First-principles data

transition-state theory on r2SCAN+rVV10 gives the reaction O-H* + HfCl4 → O-HfCl3* + HCl at a full inhibitor layer of butyltrihydroxysilane (bound by Si(nBu)(OH)3 + OH* → SiC4H11O3* + H2O; 4.2 per nm²) on amorphous HfO2 with 6.7 OH per nm² (1.19 nm² cell, gas at 10 Pa) (remark: not checked against measurements; an unconfirmed saddle; one patch of a glass that a learned potential made; other bonds change too; the reference layer relaxed to a lower form; with estimated vibrations) a log10 of the net rate per site in s⁻¹ at 150 °C, ignoring competing reactions of -6.9, a log10 of the net rate per site in s⁻¹ at 250 °C, ignoring competing reactions of -5.8 and a log10 of the net rate per site in s⁻¹ at 350 °C, ignoring competing reactions of -5.1.